| formula | symmetry | system | theory | theoretical band gap [eV] | measured |
|---|---|---|---|---|---|
| Ga6InP7 | #44 | under biaxial strain of +1.6% in the (001) plane | HSE06 hybrid DFT | 2.01 | - |
| CuPd3Sn2 | #123 | - | HSE12s | 0.00 | - |
| SrCuNiP2 | I-4m2 | - | HSE12s+SOC | 0.00 | - |
| Sc2InN | C2/m | - | r2SCAN+D3(BJ) | 0.00 | - |
| ilmenite magnesium titanate | - | uniaxial strain ∥ [0001]: -4.5% | MS1 | 3.84 | unstrained MgTiO3 (geikielite, R-3): band gap = 3.7 eV |
| CdHg3S3Te | #160 | - | HSE12+SOC | 0.67 | - |
| Bi2Cs2O5 | #1 | uniaxially strained by -2.25% along [100], zero transverse strain | BEEF-vdW | 1.63 | - |
| AlB3P4 | Cm | -0.8% biaxial strain in the (010) plane | M06-SX | 1.22 | - |
| Rb2SeCl4IBr | I4mm | +2.25% shear strain between [100] and [001] | HSE06 hybrid DFT | 2.37 | - |
| InN4ScY2 | #47 | - | DFT (PBEsol) | 0.60 | - |
| Mg4SiGeO8 | P3m1 | - | HSE06 hybrid DFT | 5.92 | - |
| AsB2Sb | #160 | - | HSE06 hybrid DFT | 1.28 | - |